Formula; Symmetry; System; Theory; Remark; Effective mass of electrons [m_e]
monoclinic Y2O3; C2/m; +4.5% biaxial strain in the (010) plane; DFT-PBEsol; -; 1.05
tetragonal CHN; I4mm; at 1 GPa; r2SCAN+D3(BJ); doubtful: two programs disagree under rVV10; 1.61
Y4GaInN6; C2/m, #12; -; mBEEF; -; 0.42
Cs2TaOBr5; I4mm, #107; constrained to the Cs2TaOCl5 lattice; hybrid DFT (HSE06); -; 1.06
C2H6Se6; P2_1/c, #14; -0.5% uniaxial strain parallel to [010]; rVV10; -; 1.28
C4Cl3CoO4Si; R3, #146; -0.75% uniaxial strain parallel to [11-20]; rVV10; -; 3.50
Si6H14O5; C2, #5; at 3 GPa; HISS; -; 1.02
CaP4; P21/c; -; DFT (r2SCAN); -; 0.83
Ca2TeF2; P-3m1, #164; -; hybrid DFT (HSE06); -; 0.53
NaLiMgZrSe4; P2/m, #10; uniaxially strained by -1.5% along [100], zero transverse strain; AK13; doubtful; 0.66
AgCuIn2S4; I-42m; -; N12; -; 0.09
C12H8AgN5O3; C2, #5; at 1.5 GPa; rVV10; -; 2.15
KCO2H; Cmcm, #63; +2% biaxial strain parallel to (100); optPBE-vdW; -; 2.09
ScO2; C2/m, #12; -2.4% biaxial strain parallel to (001); DFT (r2SCAN); -; 1.46
PF3; Ama2, #40; -; HSE06+D3; -; 1.76
Cd6Mg2Se5Te3; P3m1; -; DFT (r2SCAN); -; 0.12